First-principles data

## Si: the Si(001) surface with 1 C, 2 F and 1 H added, and 1 Si removed, structure 3ff4a4
PBEsol results
energy from the start: -6.60 eV